Calculated properties

r2SCAN+rVV10//rev-vdW-DF2 run on Ni(CH2CHCH2)Cp adsorbed on Al/Ni-terminated NiAl(110) precovered with 3.0 (Cp) per nm², 1.64 nm² cell (remark: the same calculation in rev-vdW-DF2 missed its lab check on clean surfaces) finished: formation energy referenced to the Ni(allyl)Cp molecule in the gas phase = -0.61 eV